DFT results

Crystal & Space group & Functional & Enthalpy of formation [eV per atom] \\
\hline
MgPd2Tl & Fm-3m & r2SCAN & -0.45 \\
yttrium amide & R3c & r2SCAN & -0.66 \\